Calculated properties

We ran AMSET without the carriers' screening of phonons (r2SCAN's bands fitted to HSE06's, with spin-orbit coupling) on In4SnTe7 [Pmn21] and found that its POP share of the total electron scattering rate at room temperature (pure crystal) is 94 %, its AMSET n-type PF_best/PF_worst at room temperature and the optimal doping for the best axis is 4.1, its n-type PF_max at room temperature (AMSET, best axis) is 6.6 μW/(cm K²), its electrical conductivity at an electron concentration of 10¹⁹ cm⁻³ and 300 K (AMSET) is 73 S/cm and its electron drift mobility μ computed using AMSET at a carrier density of 10¹⁹ cm⁻³ and 300 K is 46 cm² V⁻¹ s⁻¹. When GeS₂ [I4̄2d] is calculated with AMSET without the carriers' screening of phonons (r2SCAN's bands fitted to HSE06's, with spin-orbit coupling), the POP share of the total electron scattering rate at room temperature (pure crystal) is 97 %, the AMSET n-type PF_best/PF_worst at room temperature and the optimal doping for the best axis is 1.9, the n-type PF_max at room temperature (AMSET, best axis) is 8.8 μW/(cm K²), the electrical conductivity at an electron concentration of 10¹⁹ cm⁻³ and 300 K (AMSET) is 22 S/cm and the electron drift mobility μ computed using AMSET at a carrier density of 10¹⁹ cm⁻³ and 300 K is 14 cm² V⁻¹ s⁻¹. When Ag2InAlTe4 [I-4] is calculated with AMSET without the carriers' screening of phonons (r2SCAN's bands fitted to HSE06's, with spin-orbit coupling), the POP share of the total electron scattering rate at room temperature (pure crystal) is 95 %, the AMSET n-type PF_best/PF_worst at room temperature and the optimal doping for the best axis is 1.1, the n-type PF_max at room temperature (AMSET, best axis) is 4.7 μW/(cm K²), the electrical conductivity at an electron concentration of 10¹⁹ cm⁻³ and 300 K (AMSET) is 494 S/cm and the electron drift mobility μ computed using AMSET at a carrier density of 10¹⁹ cm⁻³ and 300 K is 308 cm² V⁻¹ s⁻¹. We ran AMSET without the carriers' screening of phonons (r2SCAN's bands fitted to HSE06's, with spin-orbit coupling) on In₄Se₃S [P6₃mc] and found that its POP share of the total electron scattering rate at room temperature (pure crystal) is 97 %, its AMSET n-type PF_best/PF_worst at room temperature and the optimal doping for the best axis is 1.2, its n-type PF_max at room temperature (AMSET, best axis) is 4.2 μW/(cm K²), its electrical conductivity at an electron concentration of 10¹⁹ cm⁻³ and 300 K (AMSET) is 345 S/cm and its electron drift mobility μ computed using AMSET at a carrier density of 10¹⁹ cm⁻³ and 300 K is 215 cm² V⁻¹ s⁻¹.